| formula | symmetry | system | method | V/N [Å³ per atom] |
|---|---|---|---|---|
| InGaSc4N6 (indium gallium scandium nitride) | Cm, monoclinic | - | PET-OMat-S (machine-learned potential) | 13.6 |
| KRb3Sr4BiAs3 | I4mm, tetragonal | - | PET-OMat-S (machine-learned potential) | 42.4 |
| antiperovskite Sr3SnO | Pm-3m, cubic | -0.8% uniaxial strain along [001] | optPBE-vdW | 27.6 |
| CaLaSbTe | R3m, rhombohedral | - | DFT-LDA | 31.7 |